Simulation summary

[r2SCAN+rVV10] MnRhCl6 (C2, monoclinic), atomically thin sheet, 2-layer: electron affinity = 6.50 eV
[vdW-DF-C09] Sn2HfF8, atomically thin sheet: electron affinity = 1.72 eV
[HLE16] Pb2SeTe (Pmn21, orthorhombic), (110) face, t_film = 12.6 Å: electron affinity = 4.34 eV
[r²SCAN] In2S2Se (C2/c, monoclinic), (001) face, t_film = 6.0 Å: electron affinity = 4.50 eV
[vdW-DF3-opt2] NaYSSe (R3m), (11-20) surface, 4.0 Å film: electron affinity = 3.04 eV
[HSE] HgZn2S3 (Imm2, orthorhombic), (100) face, t_film = 5.8 Å: electron affinity = 3.70 eV
[r²SCAN] CdSnO3 (cadmium metastannate) (R3c, rhombohedral), (11-20) face, t_film = 8.3 Å: electron affinity = 5.50 eV
[GGA-PBEsol] Si2GeSn (Fmm2, orthorhombic), (010) face, 9.7 Å slab, dangling bonds saturated with H: electron affinity = 3.83 eV
[TM] Ca2GeS4 (Fddd), (001) surface, 11.3 Å film: electron affinity = 3.80 eV
[MS-PBEl] Al2SiSe (I-42d), (110) surface, 10.1 Å film: electron affinity = 4.43 eV
[r2SCAN+D3(BJ)] InAlCl6 (C2, monoclinic), atomically thin sheet, 4-layer: electron affinity = 3.80 eV
[r²SCAN] Hf2CSe (R3m, rhombohedral), (11-20) face, t_film = 5.1 Å: electron affinity = 3.67 eV
[HSE] RbLiBr2 (Immm), (100) surface, 8.5 Å film: electron affinity = 1.75 eV
[HISS] Cs2LiSb (Cmcm), (010) surface, 21.8 Å film: electron affinity = 2.05 eV
[GGA-PBEsol] In2W3O12 (Pbcn), (100) surface, 13.5 Å film: electron affinity = 4.32 eV
[r²SCAN] BeCd3S4 (I-42m, tetragonal), (100) face, t_film = 14.0 Å: electron affinity = 5.30 eV